Calculated properties

r2SCAN predicts that La3YIr2 (space group C2/m) has a nearest neighbours (Y–Ir) of 2.80 Å and a nearest neighbours (La–Ir) of 2.84 Å.
r2SCAN predicts that Sr2PtZn4Ga3 (space group P-4m2) has a nearest neighbours (Zn–Ga) of 2.55 Å, a nearest neighbours (Pt–Zn) of 2.56 Å and a nearest neighbours (Sr–Zn) of 3.32 Å.
r2SCAN gives La8CoIn2 (space group C2/m) a nearest neighbours (La–Co) of 2.52 Å, a nearest neighbours (La–La) of 2.99 Å and a nearest neighbours (La–In) of 3.41 Å.
r2SCAN predicts that CuAsO4 (space group I41md) has a nearest neighbours (As–O) of 1.79 Å and a nearest neighbours (Cu–O) of 1.90 Å.
r2SCAN+rVV10 gives La4SiSI2 (space group P2/m) a nearest neighbours (La–S) of 2.88 Å, a nearest neighbours (La–Si) of 2.93 Å and a nearest neighbours (La–I) of 3.41 Å.
r2SCAN+rVV10 gives C8H18N12 (space group P-1) a nearest neighbours (H–N) of 1.02 Å, a nearest neighbours (C–H) of 1.09 Å, a nearest neighbours (N–N) of 1.28 Å and a nearest neighbours (C–N) of 1.34 Å.
r2SCAN+rVV10 predicts that KCaPSe4 (space group P21/m) has a nearest neighbours (P–Se) of 2.19 Å, a nearest neighbours (Ca–Se) of 2.97 Å and a nearest neighbours (K–Se) of 3.35 Å.
r2SCAN predicts that MgNi12B5 (space group Immm) has a nearest neighbours (B–B) of 1.77 Å, a nearest neighbours (Ni–B) of 1.97 Å and a nearest neighbours (Mg–Ni) of 2.44 Å.
r2SCAN+rVV10 predicts that FeOTe (space group Pmma) has a nearest neighbours (Fe–O) of 1.95 Å and a nearest neighbours (Fe–Te) of 2.90 Å.
r2SCAN predicts that Li3Y3HfS8 (space group R-3m) has a nearest neighbours (Hf–S) of 2.57 Å, a nearest neighbours (Li–S) of 2.70 Å and a nearest neighbours (Y–S) of 2.71 Å.
r2SCAN+rVV10 gives Cu2At3 (space group Imm2) a nearest neighbours (Cu–At) of 2.62 Å.
r2SCAN gives RbK2RhH6 (space group Fm-3m) a nearest neighbours (Rh–H) of 1.66 Å, a nearest neighbours (Rb–H) of 2.60 Å and a nearest neighbours (K–H) of 3.05 Å.
r2SCAN predicts that Ni9InAl2 (space group P4/mmm) has a nearest neighbours (Ni–Al) of 2.48 Å, a nearest neighbours (Ni–Ni) of 2.48 Å and a nearest neighbours (Ni–In) of 2.54 Å.
r2SCAN+rVV10 gives RbCaSbCl6 (space group P312) a nearest neighbours (Sb–Cl) of 2.66 Å, a nearest neighbours (Ca–Cl) of 2.73 Å and a nearest neighbours (Rb–Cl) of 3.24 Å.
r2SCAN+rVV10 predicts that Cs2CuMoS4 (space group Fddd) has a nearest neighbours (Mo–S) of 2.26 Å, a nearest neighbours (Cu–S) of 2.30 Å and a nearest neighbours (Cs–S) of 3.54 Å.
r2SCAN gives LaAl8 (space group I4/mmm) a nearest neighbours (Al–Al) of 2.67 Å and a nearest neighbours (La–Al) of 3.12 Å.
r2SCAN+rVV10 gives RbCuPuTe3 (space group Cmcm) a nearest neighbours (Cu–Te) of 2.60 Å, a nearest neighbours (Pu–Te) of 3.02 Å and a nearest neighbours (Rb–Te) of 3.61 Å.
r2SCAN gives DyErO2Te (space group P21/m) a nearest neighbours (Er–O) of 2.19 Å, a nearest neighbours (Dy–O) of 2.24 Å and a nearest neighbours (Er–Te) of 3.14 Å.
r2SCAN gives Ca2Pt4Ga3Bi (space group P-4m2) a nearest neighbours (Pt–Ga) of 2.42 Å, a nearest neighbours (Pt–Bi) of 2.76 Å and a nearest neighbours (Ca–Pt) of 3.19 Å.
r2SCAN predicts that Mg7Au2Sn (space group I4/mmm) has a nearest neighbours (Mg–Au) of 2.70 Å, a nearest neighbours (Mg–Mg) of 3.09 Å and a nearest neighbours (Mg–Sn) of 3.12 Å.
r2SCAN gives Zr2AuSb3 (space group P-4m2) a nearest neighbours (Au–Sb) of 2.83 Å and a nearest neighbours (Zr–Sb) of 2.98 Å.
r2SCAN predicts that V3Rh2Ir (space group Cmmm) has a nearest neighbours (V–Ir) of 2.65 Å and a nearest neighbours (V–Rh) of 2.65 Å.
r2SCAN gives double perovskite Ba2CdWO6 a nearest neighbours (W–O) of 1.92 Å, a nearest neighbours (Cd–O) of 2.26 Å and a nearest neighbours (Ba–O) of 2.96 Å.
r2SCAN predicts that Ag3In4 (space group P6/mmm) has a nearest neighbours (In–In) of 2.75 Å, a nearest neighbours (Ag–Ag) of 2.82 Å and a nearest neighbours (Ag–In) of 3.14 Å.
r2SCAN gives KCd2AtO6 (space group R3) a nearest neighbours (At–O) of 2.00 Å, a nearest neighbours (Cd–O) of 2.20 Å and a nearest neighbours (K–O) of 2.53 Å.
r2SCAN gives HfTa3Fe8 (space group R3m) a nearest neighbours (Fe–Fe) of 2.43 Å, a nearest neighbours (Ta–Fe) of 2.81 Å and a nearest neighbours (Hf–Fe) of 2.86 Å.
r2SCAN+U predicts that MgMnGaO4 (space group P4122) has a nearest neighbours (Ga–O) of 1.86 Å, a nearest neighbours (Mn–O) of 1.95 Å and a nearest neighbours (Mg–O) of 2.02 Å.
r2SCAN gives TiTa2Mo3 (space group P4/mmm) a nearest neighbours (Ti–Mo) of 2.76 Å and a nearest neighbours (Ta–Mo) of 2.77 Å.
r2SCAN+rVV10 predicts that Cs2KCl3 (space group P-3m1) has a nearest neighbours (K–Cl) of 3.18 Å and a nearest neighbours (Cs–Cl) of 3.43 Å.
r2SCAN+rVV10 gives C12H16MoO6S4 (space group P-1) a nearest neighbours (H–C) of 1.08 Å, a nearest neighbours (O–S) of 1.44 Å, a nearest neighbours (C–O) of 1.45 Å, a nearest neighbours (S–S) of 2.04 Å and a nearest neighbours (Mo–C) of 2.26 Å.
r2SCAN+U gives BiCr2SbO8 (space group Cmmm) a nearest neighbours (Sb–O) of 1.97 Å, a nearest neighbours (Cr–O) of 1.99 Å and a nearest neighbours (Bi–O) of 2.05 Å.
r2SCAN+rVV10 gives BaH2I (space group Amm2) a nearest neighbours (H–H) of 0.75 Å, a nearest neighbours (Ba–H) of 2.67 Å and a nearest neighbours (H–I) of 3.22 Å.